Calculated properties

Task: estimate the DFT-r2SCAN result for a (100)-oriented monoclinic SnIrI5 surface (space group P2_1, No. 4).
Answer: E_surf 0.03 J/m2

Q: What does DFT-r2SCAN give for neutral V(N) in tetragonal Nb4N5 (space group I4/m, No. 87)?
A: The vacancy-induced Δμ_tot is 0.00 μB.

Task: estimate the r2SCAN+rVV10 result for VO2F·H2O (space group Pc).
Answer: magnetic moment per atom 0.00 Bohr magnetons per atom

Q: What does r2SCANh give for beta-silver(I) telluride (space group P2_1/c, No. 14)?
A: The calculated smallest valence-to-conduction band separation at the same k-point is 0.22 eV, the density ρ is 8.23 g/cm^3 and the energy above the lowest-energy combination of other phases is 7 meV/atom.
As measured, it has a density of 8.4 g/cm³ (hessite).

Task: estimate the DFT-r2SCAN result for a (12-38)-oriented rhombohedral Ti4Fe3Co surface (space group R-3m, No. 166).
Answer: E_surf 2.63 J/m2

Q: What does DFT-r2SCAN give for orthorhombic Li2Cu2SiTe3Se (space group Pnma, No. 62)?
A: The shear modulus is 22 GPa and the Young's modulus of elasticity is 55 GPa.

Task: estimate the PET-MAD scaled to r2SCAN, in a cluster expansion on structures that the potential relaxed and DFT didn't result for V-phase Sc2AlSi2 (pair: Al Si) (remark: or higher).
Answer: disordering temperature T_dis (DFT-scaled MLIP-CE) 4000 K and temperature of complete disorder from a cluster expansion fitted to a machine-learned potential and scaled to DFT 4000 K

Task: estimate the DFT-r2SCAN result for Cd16PdTe16 (space group R3m).
Answer: density ρ 5.77 g/cm^3 and cohesive energy 2.27 eV per atom